Hf2Ge (I4/mcm), +1.6% biaxial strain in the (110) plane
functional: HISS+SOC
remark: doubtful
N(E) within ~0.2 eV of EF: 0.344 states/eV per atom

Pt8Sn (I4/mmm), +0.8% biaxial strain in the (110) plane
functional: DFT-PBEsol
N(E) within ~0.2 eV of EF: 0.999 states/eV per atom
elastic strain energy: 1.309 meV atom⁻¹
average of the two in-plane principal stresses (tension taken as positive): 1.687 GPa